formula & space group & functional & colour CIELAB (L*) & colour CIELAB (a*) & colour CIELAB (b*) & colour CIELAB (C*) \\
\hline
Y3PSe2 & Immm & r2SCAN & 45 & 32 & -3 & 32 \\
Zr$_{2}$Ni$_{2}$Cu & P4/mbm, tetragonal & r2SCAN & 79 & 0.00 & 1 & 1 \\
Mg$_{6}$IrGa$_{2}$ & P$\bar{6}$2m, hexagonal & r2SCAN & 86 & 1 & 5 & 5 \\
La2Au4Sn3Ge & P-4m2 & r2SCAN & 79 & 0.00 & 0.00 & 1 \\